Computed values

Al3Ga2InP6 (Cm, #8), +1.6% uniaxial strain along [001] by PBEsol → harmonic average of the effective mass of holes over crystal directions 0.274 m_e, energy relative to the unstrained structure 1.369 meV per atom, uniaxial normal stress (compression negative) 1.356 GPa
WMo3S3Te5 (Pm), at 4 GPa by GLLB-SC → electron band mass 0.52 m_e